formula; symmetry; case; functional; remark; result
intermetallic MnFeNiGa; F-43m; at p = 5 GPa; HSE06; doubtful: the run may have ended in a false, metastable or unconverged electronic or spin state; largest spin moment on one atom 3.891 μB
intermetallic CoCu4Sn; F-43m; -; PBEsol; "not the ground state; doubtful"; largest spin moment on one atom 1.370 μB
PbCr2I6; C2/m; -; PBEsol+SOC; -; "largest spin moment on one atom 3.682 μB; largest orbital moment on one atom, in size 0.064 μB"
Ag2 Ge1 Mn1 S4; I-4; -; r²SCAN; -; largest spin moment on one atom 4.304 μB
Ba1 Mn1 O1 S1; P21/m; in the BaCoSO lattice; r²SCAN; doubtful: two programs disagree under PBEsol; largest spin moment on one atom 3.827 μB
iron gold fluoride (FeAuF6); R-3; biaxial ε∥ = -0.8%, (10-10) plane; HSE06; -; "largest spin moment on one atom 4.190 μB; energy relative to the unstrained cell 0.377 meV/atom; mean in-plane stress, positive in tension -0.510 GPa"
manganese vanadium oxide (Mn2VO4); C2/m; in the Zn2VO4 lattice; HSE06; -; largest spin moment on one atom 4.038 μB
manganese cobalt sulfide (MnCo2S4); P-1; -; HSE06; not the ground state; largest spin moment on one atom 1.934 μB